Rh(Al) in AlGa₇As₈ (space group F4̄3m, No. 216) (ordered phase of the alloy) was studied in DD-RSH-CAM (remark: a charge may not be stable), where its lowest charge state that is stable equals -2 e.